DFT results

Q: What does r2SCAN+rVV10 give for Nb on Al's site in In3AlAs4 (P-43m) (an ordered alloy)?
A: The Bader charge of the Nb atom (defect charge +2) is 1.48 e, the Bader charge of the Nb atom (defect charge +1) is 1.39 e and the Bader charge of the Nb atom (defect charge 0) is 1.25 e.